Calculated properties

* methylated a-SiO2 representing SiOCH, with surface densities of 2.8 nm⁻² for Si-CH3 and 1.4 nm⁻² for OH, reaction BuCCH → C6H9* + H* (by C-H scission, opening one of the surface's Si-O bonds; BuCCH = 1-hexyne), 1.45 nm² cell, gas at 10 Pa: transition-state theory on optB88-vdW//r2SCAN+rVV10 (remark: r2SCAN+rVV10 missed its lab check on sticking probabilities; one patch of a glass that a learned potential made; the slab may have a lower form; with estimated vibrations) log10(k/s⁻¹) from the adsorbed state at 250 °C -11.1
* amorphous HfO2 with 6.7 OH/nm², (cyclopentadienyl)tris(dimethylamido)hafnium adsorbed on a full inhibitor layer of butylamine (bound by BuNH2 + OH* → C4H10N* + H2O; 4.2 per nm²), less one molecule per cell,, 1.19 nm² cell: transition-state theory on rev-vdW-DF2//r2SCAN+rVV10 (remark: not checked against measurements; one patch of a glass that a learned potential made; with estimated vibrations) log10 of the rate coefficient for molecular desorption in s⁻¹ at 150 °C 11.8
* IrAl(110) (CsCl structure type) covered by a thin melt-quenched TiN overlayer, layer of 43 atoms per nm², mean of 2 samples, 101 Å² surface cell: r2SCAN (remark: not checked against measurements; a learned potential made the layer; so thin a layer can crystallize, which makes the result depend on the cell; a wider cell would probably scatter more) fraction of reflected electrons with conserved in-plane wavevector 0.86, R_inter (fraction of electrons reflected into another band) 0.06
* interstitial hydrogen in amorphous indium gallium tin oxide (In:Ga:Sn = 4:1:1), charge -1, with H bonded to In at 1.83 Å, In at 1.96 Å, In at 2.42 Å, and 2.19 Å from the nearest O: r2SCAN (remark: a learned potential made the glass; this method's wavenumbers just missed their lab check) highest harmonic wavenumber of H 1542 cm-1, Bader charge of H -0.42 e
* hydroxylated wurtzite ZnO(0001) (5.6 bridging OH nm⁻²), reaction O-ZnEt* + O3 → O-Zn(CH2CH2-OOOH)* (oxidant's insertion; following O-H* + ZnEt2 → O-ZnEt* + C2H6; the grafted Zn is bonded to one O and one OH of the surface), 1.08 nm² cell: transition-state theory on HSE06-D3(BJ)//r2SCAN+rVV10 (remark: not checked against measurements; a higher saddle may lie on the way; a spin crossing wasn't calculated; an electron probably moves on adsorption; its electronic state is in doubt; one determinant describes ozone poorly; the polar slab has an unscreened field; the surface has already gained unpaired spins) log10 of the rate constant in s⁻¹ from the adsorbed state at 100 °C 4.2, log10 of the rate constant in s⁻¹ from the adsorbed state at 200 °C 6.1, log10 of the rate constant in s⁻¹ from the adsorbed state at 300 °C 7.3, log10 of the rate constant in s⁻¹ from the adsorbed state at 400 °C 8.2
* monoclinic InGaZnO4 in P2/m, O-O pair (O_i–O_i), Ga and Zn ordered in rows, charge -2, C1 symmetry: RPBE at r2SCAN's lattice (remark: the structure may be metastable in r2SCAN; may depend on the cell's size and k-points) length of the defect's O-O bond 1.507 Å, mean separation of 2 neighboring gallium atoms from the defect's oxygen atom closest to gallium 1.867 Å
* amorphous indium gallium zinc oxide with an atomic ratio of In:Ga:Zn = 2:1:2, Zn atom (neighbours O at 1.92, 1.94, 2.01 and 2.04 Å; H at 1.75 Å; nearest metal Ga at 2.91 Å; 1.75 Å from the defect) at interstitial H (charge 0; as H on metal; nearest metals Zn at 1.7 Å, Zn at 1.8 Å, In at 2.9 Å, In at 3.3 Å and In at 3.5 Å): LAK on r2SCAN geometries (remark: a learned potential made the glass; the structure isn't a minimum in HSE06; the isotropic part lacks core polarization; this form is never the stable one in HSE06) isotropic part of the ⁶⁷Zn hyperfine interaction -56.0 MHz, ⁶⁷Zn hyperfine principal value (smallest in magnitude) -37.4 MHz, ⁶⁷Zn HFC tensor principal value of intermediate magnitude -52.6 MHz, ⁶⁷Zn hyperfine principal value (largest in magnitude) -77.9 MHz
* hexagonal SiC in P6_3mc, γ-line for a rigid shift of 1/3[1-100] on the (0001) plane, 6H polytype, in the glide set, under 3% compressive strain along the plane's normal, counting the work against that constant stress: r2SCAN (remark: not checked against measurements) unstable SFE with out-of-plane relaxation only 3322 mJ/m², normalized displacement at the GSFE curve maximum, with atoms relaxed only normal to the fault plane 0.5, τ_max (relaxed only along the normal) 59.47 GPa, generalised stacking fault energy at complete slip, with relaxation restricted to the normal direction 2.6 mJ/m²
* OH-covered Cu2O(100) (5.6 bridging OH per nm²), a model for native Cu oxide, reaction [C2H5O]* + Hf(NMe2)4 → NMe2* + [C2H5O]Hf(NMe2)3 (Hf(NMe2)4 = tetrakis(dimethylamido)hafnium) at a full inhibitor layer of ethanol (bound by EtOH + OH* → C2H5O* + H2O; 5.6 per nm²), 1.43 nm² cell, gas at 10 Pa: transition-state theory on HSE06-D3(BJ)//r2SCAN+rVV10 (remark: not checked against measurements; a higher saddle may lie on the way; from a constrained structure, not a true saddle; with estimated vibrations) activation energy for reaction out of the adsorbed state from the Arrhenius equation at 250 °C 2.45 eV, log10(k/s⁻¹) from the adsorbed state at 250 °C -13.7, log10 of the fraction of impinging molecules that react at 250 °C -27.6
* first transition state in the aqueous cleavage of the Si-O bond of Si(OH)2-O in the ring Si(OH)2O(SiH2O)4 (a cluster model of SiO2) by HF, 3 further explicit waters, etchant at 1 mol/L, associative path; at this point: Si-F forms and H transfer: B3LYP-D4/C-PCM distance between the central Si and the leaving O 1.675 Å, imag. freq. (abs. value) 163 cm-1, d(Si–F) of the forming bond 2.189 Å, angle θ between the incipient bond and the bond to the leaving group (LG) 177 degrees
* amorphous Ga-Zn-O with Ga:Zn = 5:1, H atom (neighbours Ga at 1.57 Å (which has 3 O), Zn at 2.11 Å (4 O); nearest O at 2.51 and 2.59 Å) at an O vacancy holding two H (charge +2; as one H on metal and a hydroxyl; the missing O was bonded to 2 Ga and 2 Zn; nearest metals Ga at 1.8 Å, Zn at 2.2 Å, Ga at 2.3 Å, Zn at 2.5 Å and Ga at 3.2 Å): r2SCAN (remark: such values missed their lab check, which had only other elements; a learned potential made the glass) ²H quadrupole coupling constant C_Q 0.068 MHz, asymmetry ηQ of the quadrupole coupling tensor 0.12
* COOH* dissociation to CO2* + H* on O/Ru(0001) with 11.8 O atoms/nm², 1.02 nm² cell: optB88-vdW//rev-vdW-DF2 (remark: not checked against measurements) reaction energy E_rxn, non-interacting separate adsorbates -0.24 eV
* wet-etch step in which HCl in water breaks the Ga-Sb bond of the GaSb cluster model Ga(OH)2(H2O)-SbH2, 3 further explicit waters, etchant at 1 mol/L, its parts already together, a path on which the metal first binds the new group: PBE0-D3(BJ)/SMD//B3LYP-D4 (remark: this method missed its lab check; includes the metal's uptake of water; the metal may hold too few waters) ΔG of the product complex vs. separated reactants (25 °C) -24.8 kJ mol⁻¹
* hexafluorobutadiene adsorbed on bare Si(100), with buckled dimers (p(2×2)), coverage 0.85 per nm², intact: HSE06-D3//r2SCAN+rVV10 (remark: the same calculation in r2SCAN+rVV10 missed its lab check) E_ads (negative for stable adsorption) -3.12 eV
* gaseous GeMe2(CF3), name: dimethyl(trifluoromethyl)germanium: ωB97M-V without VV10//ωB97X-D3(BJ) (remark: not checked against measurements) static electronic polarizability (αxx + αyy + αzz)/3 11.1 Å3
* TaH on Si-terminated TaSi2(10-12): rev-vdW-DF2 (remark: the surface itself rearranges) d_min(Ta–Si), adsorbate Ta to surface Si 2.50 Å, shortest tantalum-tantalum bond from adsorbate to surface 2.71 Å, d_min(H–Ta), adsorbate H to surface Ta 1.91 Å, Ta-H bond length of the adsorbed species 1.94 Å
* Ge–Ge bond cleavage in GeH(GeH3)(SiH3)-GeH3 (SiGe cluster model) by H2O in aqueous solution, 3 further explicit waters, in pure water, direct path with no adduct: ωB97M-V/C-PCM//B3LYP-D4 (remark: this method missed its lab check; in ωB97M-V/SMD it lies below a neighboring minimum, so is no barrier from that side) ΔG_TS2 (Ge-O breaking + H transfer, T = 25 °C, relative to the free reactants) 166.1 kJ mol⁻¹
* amorphous indium gallium zinc oxide with an atomic ratio of In:Ga:Zn = 3:1:2, O atom (bonded to 3 In at 2.03 to 2.10 Å), defect-free, quenched sample 5: r2SCAN (remark: such values missed their lab check; a learned potential made the glass) ¹⁷O quadrupole coupling C_Q (eQV_zz/h) 5.49 MHz, asymmetry ηQ of the quadrupole coupling tensor 0.40
* GaN, As-vacancy pair (As_N–V_N), charge 0, spin 1/2, about Cs symmetry, nucleus: Ga with 4 N at 1.92 to 1.94 Å, 6.19 Å from the atom with the most spin: r2SCAN on HSE06 geometries ⁶⁹Ga quadrupole coupling constant 3.59 MHz, net unpaired spin inside the atomic Voronoi polyhedron 0.011 electrons
* α-quartz GeO2 in P3121, vacancy of Ge, charge -4, atom: Ge with 5 O at 1.78 to 1.92 Å and 1 Ge at 2.69 Å, 1.9 Å from the defect: HSE06 ΔSCF on r2SCAN geometries (remark: such values missed their lab check; an unsure alignment) Ge 2p XPS chemical shift relative to the defect-free host -2.45 eV
* bare Mo(110), reaction [C4H9S]* + TaCl5 → Cl* + [C4H9S]TaCl4 at a full inhibitor layer of butanethiol (bound by BuSH → C4H9S* + ½ H2; 5.9 per nm²), 1.54 nm² cell: rev-vdW-DF2//r2SCAN+rVV10 (remark: not checked against measurements; an inhibitor lifts off the surface, over an unknown barrier; includes a rearrangement of the surface; the top may be a constrained point on the way into the layer) energy of the transition state with respect to the separated reactants 1.45 eV
* fluorine substituting for oxygen in amorphous indium gallium zinc oxide (In:Ga:Zn = 5:1:6), at an O site originally bonded to Zn at 1.99 Å, In at 2.05 Å, Zn at 2.12 Å, In at 2.31 Å, Fermi level at the conduction band minimum, against ½F2 and ½O2: HSE06 (relaxed in HSE06) (remark: a learned potential made the glass; not checked against measurements; one site in one model; includes a lasting rearrangement of the glass) defect formation energy E^f[X^q] for q = -1 1.00 eV
* interstitial fluorine in amorphous indium gallium zinc oxide (In:Ga:Zn = 3:2:1), Fermi level at the conduction band minimum, against ½F2: HSE06 (remark: a learned potential made the glass; not checked against measurements) std. dev. of formation energy over sites, q = -1 0.27 eV
* the gas-phase reaction PH2(NHtBu) → PH + tBuNH2: ωB97M(2)//PBE0-D3(BJ) (remark: not checked against measurements) enthalpy change of the reaction at 298 K 206.3 kJ mol⁻¹
* amorphous Si3N4 with 4.3 NH2 and 4.3 NH per nm², reaction B2H6 → B2H6* (in which its B-H bond parts), 1.16 nm² cell, gas at 10 Pa: transition-state theory on r2SCAN+rVV10 (remark: this method missed its lab check on sticking probabilities; its edge-sharing tetrahedra may be unusually reactive; one patch of a glass that a learned potential made; other bonds change too; the slab has a lower form) lg(k_rev/s⁻¹), T = 250 °C 7.0
* the first transition state in the aqueous cleavage of the Si-N bond of Si(NH2)3-NH2 (a cluster model of silicon nitride) by HF2⁻, 3 further explicit waters, etchant at 1 mol/L, associative path; at this point: Si-F forms: B3LYP-D4/C-PCM distance between the central Si and the leaving N 1.725 Å, imag. freq. (abs. value) 160 cm-1, d(Si–F) of the forming bond 2.312 Å, angle θ between the incipient bond and the bond to the leaving group (LG) 80 degrees
* W_Rh in RhSi(011) (structure type MnP, Si termination, depth 3.3 Å), axes b < a < c: rev-vdW-DF2 (remark: this method missed its lab check on pure metals) W_Rh defect formation energy with chemical potentials from solid W and solid Rh 2.41 eV
* pseudomorphic Ir film on Al(110): r2SCAN+rVV10 (remark: this method missed its lab check on wetting; the first layer mixes with or tears the substrate; includes a change of the substrate itself) layer 1 addition energy per atom, relative to the equilibrium bulk metal (negative: wets) -1.71 eV, difference in surface energy between the 1 ML-covered and clean substrate, film atoms referenced to the bulk metal -2.43 J/m^2, mean adatom binding energy in the first ML, gas-phase atom reference (positive = bound) 9.29 eV
* clean W(110) surface, (cyclopentadienyl)tris(dimethylamido)hafnium adsorbed on a full inhibitor layer of benzenethiol (bound by PhSH → C6H5* + S* + ½ H2; 2.0 per nm²), 1.48 nm² cell: r2SCAN+rVV10 nearest-neighbor distance from the molecule's H to inhibitor S 2.77 Å, z(Hf, precursor) − z(top heavy atom, undisturbed layer) 3.6 Å, total Bader charge of the adsorbed molecule -0.01 e
* aqueous [Fe(C2H3N3)(OH)(H2O)4]²⁺, octahedral, sextet, ligand bound by 1 ring N, protonated at ring N; ligand, in any protonation state: 1,2,4-triazole: ωB97M-V/SMD//B3LYP-D4 with no outer waters Fe-N(ring) bond order (Wiberg) 0.27, Fe-OH bond order (Wiberg) 0.71, Fe–Ow Wiberg bond index (min) 0.16, highest Wiberg bond index (WBI) between Fe and a coordinated water molecule 0.22
* the 180° domain wall on (11-20) in wurtzite BN, the armchair inversion boundary: HSE06 on r2SCAN+rVV10 geometries (remark: not checked against measurements) DW energy 944.4 mJ/m², energy barrier for domain-wall motion by one step, per unit area 1012.5 mJ/m²
* [Ge(C4H4O6)(OH)2(H2O)](aq) + H2O ⇌ [Ge(C4H4O6)(OH)3(H2O)]⁻(aq) + H⁺(aq), ligand, in any protonation state: L-tartrate: DLPNO-CCSD(T)/CBS//B3LYP-D4 plus ωB97M-V/SMD solvation with no outer waters and a literature proton hydration energy (remark: the same calculation in ωB97M-V/SMD missed its lab check; the method's mean absolute error on like measurements is 4.4 log units) pK_a at 25 °C 5.3